Computed values

crystal  symmetry  system  method  result
red copper oxide (Cu2O)  Pn-3m, cubic  Na–N defect pair (Na_Cu–N_O)  r2SCAN  association energy (isolated defects minus complex) for (N_O–Na_Cu)× from N_O× + Na_Cu× -0.53 eV; association energy (isolated defects minus complex) for (N_O–Na_Cu)′ from N_O′ + Na_Cu× -0.86 eV
H4Rb2Zn  Pnma, orthorhombic  Li substitutional on Zn, chemical potential limit: equilibrium with host decomposition phases  r²SCAN with HSE06 band edges  formation energy with the Fermi level at midgap 1.55 eV
AgInO8S2  C2/m, monoclinic  Cl substitutional on O, 4i site at (0.27, 0, 0.11), under the growth conditions most favorable for the defect  r²SCAN with HSE06 band edges  formation energy with the Fermi level at midgap 2.28 eV
AlO8Pt3  R-3m, rhombohedral  -  r²SCAN+rVV10  E_exfol 25.4 meV Å⁻²; energy of exfoliation 68 meV atom⁻¹; E_exf (lower-energy stacking) 26.8 meV Å⁻²; N(EF) of the monolayer 0.21 per eV per atom